Calculated properties

the product complex of the gas-phase reaction Ru(EtCp)(dmpd) + Si(NH2)4 → Ru(dmpd)(NH2) + Si(NH2)3(cyclo[C(CH2CH3)CHCHCHCH]) (singlet; second reactant: a molecular model of an amino group; surface modeled: silicon nitride; dmpd: 2,4-dimethylpentadienyl) was studied in ωB97M-V//ωB97X-D3(BJ) (remark: not checked against measurements), where its enthalpy change from the free reactants at 298 K equals 146.2 kJ mol⁻¹.
Within r2SCAN+rVV10 on rev-vdW-DF2 geometries, an ordered monolayer of the phosphonic acid C6H6F9O3P (R-PO(OH)2 → RPO3H* + ½ H2, R = 1H,1H,2H,2H-perfluorohexyl) on unfunctionalized TiN(100) (3.74 molecules per nm², 2 per cell) (remark: not checked against measurements) is found to have an average reaction energy per adsorbate (uncoated surface and gas as reference, negative = favourable) of -3.93 eV and a work function of the surface without the monolayer of 2.78 eV.
Within TASK on r2SCAN geometries, F-43m BAs with [S_As] = 1.1×10²¹ cm⁻³ (3.12% of As sites) (periodic array of neutral dopants, at the undoped r2SCAN lattice, no spin-orbit coupling) (remark: not checked against measurements) is found to have a ΔE_VBM (doped minus undoped, host cores aligned) of -0.095 eV, an unfolded spectral weight of the valence band maximum of 98 %, a fraction of the valence band edge state on sulfur of 1.2 %, a CBM energy of the doped crystal relative to the pristine CBM, after alignment at the host cores of -0.124 eV, a CBM spectral weight of 96 % and a S-projected weight of the conduction-band edge of 6.2 %.
interstitial O near the interface of amorphous Al2O3 on amorphous InGa3Zn2O8 (2.2 Å into the amorphous InGa3Zn2O8 from interface 1, bonded to 1 Al + 1 In + 1 Zn at charge +2, bonded to 2 Al + 1 Ga + 1 Zn at charge -2) was studied in r²SCAN (remark: one site in one model; the glass itself may hold the carrier; includes a wider rearrangement of the stack; the defect moves or rebonds away from this site; not converged with the cell's size; its depth differs with its charge; the same calculation in HSE06 missed its lab check), where its ε(0/-2) − E_VBM, a-InGa3Zn2O8 equals 0.97 eV.
A Zn atom (neighbours O at 1.96, 1.96, 2.02 and 2.04 Å; nearest metal Zn at 3.10 Å; 2.66 Å from the defect) at interstitial H (charge +1; as a hydroxyl; nearest metals Zn at 2.4 Å, Zn at 2.4 Å, Zn at 2.5 Å, Zn at 2.6 Å and Zn at 2.7 Å) in a-InZnO (In:Zn = 1:5) was studied in r2SCAN ΔSCF (remark: not checked against measurements; a learned potential made the glass; includes a lasting rearrangement of the glass; without the cell's charged background, about 0.2 eV higher per unit of positive charge), where its core-electron binding energy shift ΔCEBE of Zn 2p from the Zn mean in the defect-free film equals -0.37 eV.
Si-O bond scission in SiF3-OSn(OH)3 (Sn silicate cluster model) by aqueous F⁻ (3 further explicit waters, etchant at 1 mol/L, associative path) was studied in LC-ωPBE-D3(BJ)/SMD//B3LYP-D4 (remark: this method missed its lab check; the metal has fewer neighbors than in many solids, so may react far more easily than its film; the metal may hold too few waters; forms with a further bridge, which can be much lower, were left out), where its Gibbs free energy barrier at 25 °C (largest rise from the reactants or any preceding minimum) equals 35.6 kJ mol⁻¹ and its log10(k_Eyring/s⁻¹) per bond at 25 °C with 1 mol/L etchant equals 6.6.
An O atom (bonded to 3 Ga; 3.08 Å from the defect) at an O vacancy (charge 0; the missing O was bonded to 3 Ga; nearest metals Ga at 1.4 Å, Ga at 1.8 Å, Ga at 2.2 Å, Ga at 3.4 Å and Ga at 3.4 Å) in a-InGaO (In:Ga = 1:5) was studied in r²SCAN (remark: such values missed their lab check; a learned potential made the glass), where its NQCC C_Q for ¹⁷O equals 6.36 MHz and its asymmetry ηQ of the quadrupole coupling tensor equals 0.52.
A Mn atom occupying an Al lattice site (Mn_Al) in w-aluminum nitride (net spin 2 μB at charge +2 and 3 μB at charge +1) was studied in HSE (remark: such barriers missed their lab check, and real ones can be far lower), where its ΔEb for hole capture, q = +1 (classical, from potential energy curves along the configuration coordinate) equals 0.00 eV and its non-radiative hole-capture barrier by Marcus theory, starting from charge state +1 equals 0.00 eV.
A Br atom occupying an O lattice site (Br_O) in monoclinic hafnium oxide (charge 0, spin 1/2, on the O site with 3 Hf at a mean 2.08 Å, about C1 symmetry, nucleus: O with 4 Hf at 2.08 to 2.29 Å, 2.08 Å from the atom with the most spin) was studied in r2SCAN on HSE06 geometries, where its ¹⁷O quadrupole coupling constant equals -0.44 MHz and its Voronoi spin population of the atom equals 0.076 electrons.
Within r2SCAN+rVV10, the etch step (*Ge)SiHCl2 + H2O(g) → *GeH + SiHCl2(OH)(g) (H2O breaking the last Si-Ge back bond) on slab of Ge(111) whose top-layer atoms are each capped with one H (1.25 nm² cell) is found to have a new Ge-H bond length in the product of 1.54 Å.
Within r2SCAN+rVV10, the reaction N-H* + W(NtBu)2(NMe2)2 → N-W(NtBu)(NHtBu)(NMe2)2* (addition across a double bond) on β-Si3N4(0001) with respective NH2 and NH surface densities of 6.0 and 6.0 nm⁻² (1.50 nm² cell) (remark: charges from the smooth valence density) is found to have a combined Bader charge of the gas-phase-derived atoms at the saddle point of 0.03 e and a Bader charge summed over the atoms from the gas phase, adsorbed products of 0.06 e.
Within RPBE, one adsorbed Rh atom at an A-type step (square microfacet) of Rh(111) with an alternating Rh–Ti step edge (remark: the same calculation in r2SCAN+rVV10 missed its lab check on barriers; relaxed in another spin state, of nearly the same energy; the added element's arrangement is assumed) is found to have a migration barrier on the upper terrace, by hopping of 0.214 eV, a step-edge (Ehrlich–Schwoebel) barrier for interlayer hopping, descent saddle minus terrace saddle of -0.121 eV and a saddle-point energy for step descent by exchange relative to the terrace-diffusion saddle point of -0.625 eV.